Crystal; Symmetry; Case; Theory; Remark; Mean electron effective mass [m_e]; experiment
platinum dioxide; -; sheet; DFT-LDA; -; 1.36; -
Sn2BiTaO6; Pmm2; -; DFT (PBEsol); -; 0.63; -
Ge2ZrTiO6; P4mm; -; WC; -; 0.44; -
ordered PbZr₀.₅Hf₀.₅O₃; Amm2; -; DFT (PBEsol); -; 0.32; -
CdSn3O4; Cm; -; vdW-DF-cx; doubtful: it relaxed to a cell whose proportions differ from the given one's by over 8%; 0.34; -
cubic perovskite calcium hafnate; Pm-3m; under 9 GPa pressure; DFT (r2SCAN); -; 0.50; -
titanium dioxide; P3₂21; under uniaxial strain of -1.6% in the [1-100] direction; DFT (r2SCAN); -; 1.21; unstrained TiO2 (anatase, I41/amd): electron mass 1 m_e (single crystal)
NaSb2NbO6; P4mm; at 1 GPa; r2SCAN+rVV10; -; 0.57; -
InGa3Al2As6; P3m1; -0.5% biaxial strain in the (11-20) plane; DFT (r2SCAN); -; 0.11; -
La₂ScAl₃O₉; Cmmm; -; DFT (PBE); -; 0.94; -
MoTe4Br; P-1; -; PBE+D3(BJ); doubtful; 0.39; -
magnesium oxide; R-3m; under biaxial strain of +1.5% in the (0001) plane; DFT (PBE); -; 0.39; -
ordered Na₀.₅Li₀.₅I₃O₈; P-4; under biaxial strain of -0.8% in the (100) plane; DFT (PBE); doubtful: the cells may differ in a second way, such as a distortion that only some of them made, so their differences needn't come from the stated change; 1.32; -
InAlSb2; Cm; +2% uniaxial strain along [001]; DFT (PBE); -; 0.04; -
ordered AlAs₀.₅Sb₀.₅; P-4m2; under uniaxial strain of -2% in the [100] direction; DFT (r2SCAN); -; 0.19; -
In4AlN5; C2/m; +2% biaxial strain in the (001) plane, other dimensions held; PBE+D3; doubtful: the gap is so narrow that the bands may be inverted; 0.08; -
ordered Hf₀.₅Ti₀.₅O₂; P-4m2; -; BLYP; doubtful; 1.06; -
Mg₂CdCaO₄; Cm; -; DFT (PBEsol); -; 0.32; -
ordered Ge₁.₅Si₁.₅N₄; Pm; -; DFT-LDA; -; 0.45; -
W₂MoO₉; Cmmm; under biaxial strain of +2% in the (001) plane; rSCAN; doubtful; 0.26; -
ordered Zr₀.₅Ti₀.₅O₂; Pc; -; DFT (PBE); doubtful; 2.01; -
LaYTa2O8; P2; +1% uniaxial strain along [010]; DFT (PBE); doubtful: the result may have an error that comes from the set-up or the analysis; 1.75; -
AlB₇N₈; Cm; under 2 GPa pressure; PBE+D3(BJ); doubtful; 1.04; -
ordered Sn₀.₂₅Si₀.₇₅O₂; Cmmm; -; DFT (PBE); -; 0.34; -
InGa₂Al₃N₆; Cm; under biaxial strain of -1.2% in the (010) plane; PBE+D3; -; 0.24; -
K3TaO8; I-42m; +0.8% biaxial strain in the (001) plane; SCAN; -; 1.51; -
Ge₄N₄OS; Cm; under uniaxial strain of +2% in the [010] direction; PBE+D3; -; 0.29; -
ordered AlP₀.₅As₀.₅; P3m1; [0001]–[1-100] shear strain: +2.4%; DFT (PBE); doubtful; 0.41; -
hafnium oxide; Pbcn; -; optB88-vdW; -; 1.03; -
Ga2Al2B3As7; I-4m2; -; DFT (PBEsol); -; 0.30; -
yttrium oxide; R-3c; under biaxial strain of -2.4% in the (11-20) plane; DFT (r2SCAN); -; 0.55; -
YSc₃O₆; R3; under uniaxial strain of +2.4% in the [0001] direction, other dimensions fixed; DFT (PBE); -; 1.58; -